Simulation summary

Crystal, Space group, Theory, Result
orthorhombic KTlHgSnTe4, "I222, no. 23", r²SCAN+rVV10, hole effective mass along the b axis 0.46 m0; hole effective mass along a 1.5 m0; effective mass of holes in the c direction 2.3 m0
rhombohedral LaHIBr, "R3m, no. 160", r²SCAN+rVV10, hole effective mass mh* in the (001) plane 1.1 m0; effective mass of holes in the c direction 5.3 m0